Simulation summary

r2SCAN meta-GGA run on Li₃RuLa₂ (R-3m, #166) finished: volume per atom = 21.5 Å3/atom
r2SCAN meta-GGA run on strontium aluminosilicate (P-3, #147) finished: formation energy per atom = -3.26 eV atom⁻¹